Computed values

- orthorhombic KNi₅Ge₃ (No. 63): r²SCAN density 6.74 g/cm³, energy above competing phases 43 meV/atom, cohesive energy 4.19 eV/atom, states at Fermi level 0.44 per eV per atom